First-principles data

rearranged surface-fluorinated m-ZrO2(-111) slab bearing F, with HF adsorbed at an areal density of 1.5 nm⁻², periodic surface cell, 1.33 nm² in area by rev-vdW-DF2//r²SCAN+rVV10 → vacuum-level shift ΔE_vac from the unmodified surface, with the slab-interior potential as reference -0.05 eV
Al diffusion along the coincidence interface of Cu(111) with β-Si3N4(0001), matched at 9:1 surface cells, rotated by 0°, Si3N4 strained by -0.3% and -0.3% by PBEsol (remark: the same calculation in r2SCAN missed its lab check; an idealized interface) → solute segregation energy from the preferred site in bulk copper (negative for binding) -0.22 eV
BMe3 adsorbed on bare W(110), 0.88 intact molecules per nm² by r²SCAN+rVV10 → shortest bond from adsorbate B to surface W 2.45 angstrom, shortest bond from adsorbate C to surface W 2.42 angstrom, shortest bond from adsorbate H to surface W 1.97 angstrom, largest Δd(B-C) on adsorption 0.085 angstrom, largest Δd(C-H) on adsorption 0.073 angstrom
amorphous In-Ga-Zn-O (In:Ga:Zn = 1:3:6), Ga atom (bonded to 5 O; to 4 O without the defect; 2.42 Å from the defect) at interstitial H (charge -1; as a hydroxyl; nearest metals Zn at 2.4 Å, Ga at 2.4 Å, Zn at 2.6 Å, Ga at 2.9 Å and Zn at 3.2 Å) by HSE06 on r²SCAN geometries (remark: such values missed their lab check; a learned potential made the glass; it may ionize in a larger cell; metals trap two of the electrons, and in HSE06 such forms are almost never as stable as charge +1) → ⁷¹Ga C_Q 20.6 MHz
hydroxylated α-Al2O3(0001) slab bearing 15.3 bridging OH per square nanometer of surface, band of the bend of OH bonded to two Al (3 modes per cell) at the reacting site after the step O-H* + SiCl4 → O-SiCl3* + HCl, computational cell 1.4 nm² in area by PBEsol (remark: not checked against measurements; the product may have lower forms; less sure, as it couples to atoms that were held) → infrared intensity per cell for polarization perpendicular to the surface 39 km/mol
underdense amorphous InGaZnO4 of density 5.24 g/cm³, O atom (neighbours Ga at 1.84 Å (which has 3 O), Zn at 1.99 Å (4 O), In at 2.06 Å (6 O); 3.07 Å from the defect) at an O vacancy holding one H (charge 0; as H on metal; the missing O was bonded to 1 Ga and 2 Zn; nearest metals Ga at 1.8 Å, Zn at 1.9 Å, Zn at 2.1 Å, Zn at 2.8 Å and Zn at 3.8 Å) by LAK on r²SCAN geometries (remark: not checked against measurements; a learned potential made the glass; it may ionize in a larger cell; this form is never the stable one in HSE06) → ¹⁷O isotropic hfcc -68.0 MHz, ¹⁷O HFC tensor principal value of least magnitude -50.0 MHz, oxygen-17 principal hyperfine parameter A of intermediate magnitude -50.0 MHz, principal ¹⁷O HFCC (largest in magnitude) -104 MHz
wurtzite-type GaN with zinc substituted on 8.33% and tin on 8.33% of the cation sites, zero external stress, random alloy modelled by one Ga40Zn4Sn4N48 SQS, no domain walls by r²SCAN+rVV10 → e33^clamped-ion -0.83 C/m2, e33^int 1.75 C/m2, frozen-ion elastic constant C33 441 GPa
T-phase (P42/nmc) HfO2 (110) film with 6 layers of metal ions and vacuum on both sides, indexing cell 3.6 × 3.6 × 5.2 Å, biaxial strain: -1.5%, adsorbates: none by r²SCAN+rVV10 (remark: not checked against measurements) → in-plane normal stress of the equally strained bulk along the 4.97 Å lattice vector (positive in tension) -8.89 GPa, tension-positive in-plane stress of the strain-matched bulk at right angles to the 4.97 Å cell edge -6.62 GPa, magnitude of σxy in the identically strained bulk (x along the 4.97 Å cell edge, y in-plane) 0.00 GPa
an intermediate of the gas-phase ligand exchange TiI4 + BCl3 → TiClI3 + BCl2I, singlet, with both the old and the new bonds by ωB97X-D3(BJ) → B-I internuclear distance for the bond formed in going from reactants to products 2.31 angstrom, boron-iodine bond order from Mayer analysis for the bond that the reaction forms 0.78
BN [F-43m], C on N's site next to interstitial H, in its lowest form at each charge by r²SCAN (remark: not checked against measurements) → P_min (q = 0), lowest principal value of the elastic dipole tensor Pij (P > 0 for expansion) 7.3 eV, middle principal value of the elastic dipole tensor Pij at q = 0 (positive = expands the crystal) 8.5 eV, elastic dipole tensor, max. principal value (q = 0, > 0 for expansion) 12.7 eV
zinc-blende aluminium arsenide [#216], substitutional cobalt on the aluminum site, defect density 1e20 cm-3, -1 charge state, 3 unpaired spins, 300 K, BTE-RTA, electron-phonon scattering not included by r²SCAN + T-matrix and Boltzmann transport (remark: this method missed its lab check on dopants that give free carriers; the defect's scattering is probably a little low; leaves out scattering by the defect's spin or reorientation) → upper cutoff frequency for 50% of the cumulative phonon thermal conductivity 2.0 THz, phonon mean free path (MFP) at which cumulative κ reaches 50% of the total 280 nm
Ru(0001), with a full layer of H in fcc hollows, Br atom (bonded to 3 Ru of the surface) of reacted Br2 (split into 2 × Br (on Ru)), coverage 0.99 per nm² by PBEsol ΔSCF on r²SCAN+rVV10 geometries (remark: not checked against measurements; other products may be lower) → Br 3d5/2 BE shift vs. Br bound to Br in Br2(g), with the adsorbate-free surface's work function added -3.29 eV
aqueous cleavage of the Si-Si bond of SiF-Si across the dimer of a nine-atom cage cut from Si(100) and capped with H (a cluster model of silicon) by water, direct pathway with no adduct intermediate, in pure water, 3 extra water molecules treated explicitly by r²SCAN-D4/SMD//B3LYP-D4 (remark: this method missed its lab check) → G(reactant complex) − G(separated reactants) at 25 °C 21.5 kJ/mol, ΔG‡ relative to separated reactants at 25 °C (TS1: Si–O forming, Si–Si breaking, H transfer) 80.5 kJ/mol, ΔG of the intermediate vs. separated reactants (bond broken, new group bound to the center, 25 °C) 47.4 kJ/mol, relative Gibbs energy of TS2 (2 H transfers, 25 °C, separated reactants = 0) 43.9 kJ/mol, free energy of the product complex with respect to the isolated reactants at 25 °C -76.1 kJ/mol
HfZrO4 [Pc], Al on Hf's site next to a vacancy of O, polar orthorhombic phase, Hf and Zr in alternate (001) planes, charge 0, spin 1/2, on the O site with 2 Hf and 2 Zr at a mean 2.19 Å, about C1 symmetry, nucleus: O with 2 Zr at 2.04 to 2.12 Å and 1 Hf at 2.14 Å, 5.13 Å from the atom with the most spin by r²SCAN on HSE06 geometries → CQ(¹⁷O) 1.81 MHz, spin density integrated over the atom's Voronoi cell 0.013 electrons
wurtzite AlN with In on 33.3% of the cation sites, (0001) film at -3% biaxial strain, one quasi-random Al32In16N48 cell, lowest unconstrained path found for polarization reversal in 48 formula units by HSE06 on r²SCAN+rVV10 geometries → computed E_gap (at the transition state) 2.81 eV
ditantalum carbide [#164], substitutional aluminum on the tantalum site by RPBE on r²SCAN geometries (remark: not checked against measurements) → solution energy of Al relative to bulk Al and bulk Ta 1.74 eV
wurtzite aluminium nitride [#186], pair made of substitutional zinc on the aluminum site and a nitrogen monovacancy, energetically preferred configuration in each charge state by HSE06 (remark: not checked against measurements) → P_min (q = +1, EF at VBM), lowest principal value of the elastic dipole tensor Pij (P > 0 for expansion) 3.5 eV, middle eigenvalue of the elastic dipole tensor, charge state +1, EF at the valence band maximum (positive for lattice expansion) 4.8 eV, largest elastic dipole eigenvalue at charge +1, Fermi energy at the valence-band maximum (positive if the lattice expands) 13.1 eV
tungsten monocarbide [#187], free-standing (0001) slab, 2.98 nm thick,, 21 atomic layers thick, W-terminated top and bottom, current in the [11-20] direction at 300 K by RPBE on rescaled r²SCAN geometries (remark: not checked against measurements) → Sharvin conductance per width GSh/W at a Fermi-level offset of -0.2 eV 15.6 G₀/nm, Sharvin conductance per width GSh/W at a Fermi-level offset of -0.1 eV 14.2 G₀/nm, Sharvin conductance per width GSh/W at a Fermi-level offset of +0.1 eV 10.4 G₀/nm, Sharvin conductance per width GSh/W at a Fermi-level offset of +0.2 eV 9.24 G₀/nm
Ge dangling bond back-bonded to three Ge atoms near the GeO2/Ge(001) interface, 0.9 Å into the Ge from interface 1, total charge +1, reaction: Ge-H + H on an anion → bare Ge + H2 by r²SCAN (remark: one path at one site in one model; the end is hardly a minimum; a lower spin state wasn't relaxed; not checked against measurements) → barrier height for the reverse reaction 0.06 eV, reaction energy, ΔE 1.18 eV
columbium [#229], nitrogen interstitial by LAK + defect scattering theory → specific residual resistivity (dilute limit) 5.26 μΩ cm per at.%
polar orthorhombic (Pca21) Hf0.5Zr0.5O2 with Ga on 12.5% of the cation sites and Nb on 12.5% of the cation sites, unstressed, disorder represented by a single Hf12Zr12Ga4Nb4O64 quasirandom cell by r²SCAN+rVV10 → theoretical density 7.723 g/cm^3, effective polar phonon frequency ω_eff 285 cm⁻¹
β-Si3N4(10-10) surface with 4.5 NH2/nm² and 4.5 NH/nm², recoil ejection of NH2 from the surface, individual trajectory after a 5.418 eV surface-normal kick toward the vacuum on NH2 as a whole, linked to the slab by 1 N–Si bond, its N located 0.52 Å below the uppermost atom, 1.32 nm² cell at 0 K by r²SCAN molecular dynamics → m(NH2) within the atomic spheres at t = 7.01 fs 0.00 Bohr magnetons, m(NH2) within the atomic spheres at t = 15.56 fs 0.00 Bohr magnetons, m(NH2) within the atomic spheres at t = 27.56 fs 0.43 Bohr magnetons, m(NH2) within the atomic spheres at t = 42.56 fs 0.55 Bohr magnetons, m(NH2) within the atomic spheres at t = 60.56 fs 0.56 Bohr magnetons
elemental silicon [#227], ordered alloy formed by replacing 1 out of every 16 Si atoms with B, electrically neutral F-43m cell of Si15B, tensile test along [111], fully relaxed apart from the imposed strain by PBEsol → tensile Cauchy stress σ at a strain of 15% 20.0 GPa, tensile Cauchy stress σ at a strain of 17.5% 20.9 GPa, tensile Cauchy stress σ at a strain of 18.8% 20.7 GPa, tensile Cauchy stress σ at a strain of 19.1% 20.4 GPa, tensile Cauchy stress σ at a strain of 19.4% 21.2 GPa, tensile Cauchy stress σ at a strain of 20% 19.8 GPa
non-resonant production of the Cd⁺/O⁻ ion pair by electron impact on gaseous CdO by PBE0-D3(BJ)//ωB97X-D3(BJ) (remark: not checked against measurements; the neutral has a lower form) → 0 K thermochemical limit for the reaction 8.24 eV